Computed values

Si dangling bond back-bonded to three C atoms near the interface of SiO₂ on the polar faces of 4H-SiC (model 2), 0.7 Å into the 4H-SiC from interface 1, the Si face, (0001), of 4H-SiC against SiO2, total charge 0, reaction: Si• + H2 → Si-H + H | r2SCAN meta-GGA (remark: one path at one site in one model; the end is hardly a minimum; the same calculation in HSE06 missed its lab check) | final-state energy on the reaction path, measured from the unreacted neutral dangling bond and isolated H₂ 1.05 eV
near-interface Ga dangling bond backed by three N, SiO₂ on the polar faces of GaN, 0.7 Å into the GaN from interface 1, the Ga face, (0001), of GaN against SiO2, total charge 0, reaction: Ga• + H2 → Ga-H + H | LC-ωPBE (remark: one path at one site in one model; the released atom ends up bonded, not free; not checked against measurements) | final-state energy on the reaction path, measured from the unreacted neutral dangling bond and isolated H₂ 0.45 eV | reaction energy at infinite separation of reactants and products 1.00 eV
Si dangling bond back-bonded to three Si atoms near the Si₂N₂O/Si(001) interface, 1.0 Å into the Si from interface 2, total charge 0, reaction: Si• + H2 → Si-H + H | r2SCAN+rVV10 (remark: one path at one site in one model; the released atom ends up bonded, not free; an end point may not be fully relaxed; the path dips below its end; the same calculation in HSE06 missed its lab check) | final-state energy on the reaction path, measured from the unreacted neutral dangling bond and isolated H₂ 0.43 eV